Computed values

compound	symmetry	system	method	result	measured
hexagonal PtZn$_2$Ga	P6$_3$/mmc, No. 194	-	r²SCAN+rVV10	crystal density 10.64 g/cm^3; E$_{hull}$ (compound itself excluded from the hull) 9 meV atom⁻¹; cohesive energy 3.58 eV/atom; total DOS at the Fermi energy 0.20 per eV per atom	-
hexagonal CrN$_2$	P6$_3$/mmc, No. 194	-	r²SCAN	crystal density 5.69 g/cm^3; E$_{hull}$ (compound itself excluded from the hull) 248 meV atom⁻¹	-
orthorhombic WIr$_2$	Cmcm, No. 63	-	r²SCAN	crystal density 21.50 g/cm^3; E$_{hull}$ (compound itself excluded from the hull) 60 meV atom⁻¹; cohesive energy 7.71 eV/atom; total DOS at the Fermi energy 0.54 per eV per atom	-
monoclinic LaCu$_2$O$_4$	C2/c, No. 15	-	r²SCAN+U+rVV10	crystal density 6.56 g/cm^3; E$_{hull}$ (compound itself excluded from the hull) -9 meV atom⁻¹	-
orthorhombic Ti$_8$B$_4$C$_5$	Pmmm, No. 47	spin-unpolarized	r²SCAN	crystal density 4.72 g/cm^3; cohesive energy 6.87 eV/atom; total DOS at the Fermi energy 0.179 per eV per atom	-
cubic NaCa$_3$GeSe$_3$	I-43m, No. 217	-	r²SCAN	crystal density 3.60 g/cm^3; E$_{hull}$ (compound itself excluded from the hull) 95 meV atom⁻¹; cohesive energy 4.05 eV/atom	-
orthorhombic La$_2$FeB$_{10}$	Pbam, No. 55	-	r²SCAN	crystal density 5.37 g/cm^3; E$_{hull}$ (compound itself excluded from the hull) -1 meV atom⁻¹; cohesive energy 6.31 eV/atom; total DOS at the Fermi energy 0.17 per eV per atom	-
tetragonal La$_3$BeN$_3$	P4/mmm, No. 123	-	r²SCAN	crystal density 6.54 g/cm^3; E$_{hull}$ (compound itself excluded from the hull) 10 meV atom⁻¹; cohesive energy 5.61 eV/atom; total DOS at the Fermi energy 0.29 per eV per atom	-
NiPdF6	R-3	-	r²SCAN+U	crystal density 4.94 g/cm^3; E$_{hull}$ (compound itself excluded from the hull) -74 meV atom⁻¹	-
triclinic SbB$_7$O$_{12}$	P1, No. 1	-	r²SCAN	crystal density 2.74 g/cm^3; E$_{hull}$ (compound itself excluded from the hull) 30 meV atom⁻¹; cohesive energy 6.38 eV/atom	-
rhombohedral Cs$_3$Sc$_8$Hf$_4$O$_8$N$_8$	R32, No. 155	-	r²SCAN+rVV10	crystal density 6.60 g/cm^3; E$_{hull}$ (compound itself excluded from the hull) 43 meV atom⁻¹; cohesive energy 6.67 eV/atom; total DOS at the Fermi energy 0.12 per eV per atom	-
monoclinic Hg$_2$P$_2$Se$_6$	C2/c, No. 15	-	r²SCAN+U+rVV10	crystal density 5.59 g/cm^3; E$_{hull}$ (compound itself excluded from the hull) 24 meV atom⁻¹	Hg2P2Se6 (monoclinic, C2/c): density 6.2 g/cm³ (calculated from X-ray cell)